{"formula": "amorphous GaZnO_x (Ga/Zn = 5/1)", "case": "Zn atom (bonded to 5 O; 2.54 Å from the defect) at interstitial H (charge +1; as a hydroxyl; nearest metals Ga at 2.5 Å, Ga at 2.5 Å, Zn at 2.5 Å, Zn at 2.5 Å and Ga at 2.6 Å)", "xc": "r²SCAN", "remark": "such values missed their lab check; a learned potential made the glass; includes a lasting rearrangement of the glass", "electric quadrupole interaction constant C_Q(⁶⁷Zn) [MHz]": 18.9, "η (EFG)": 0.34}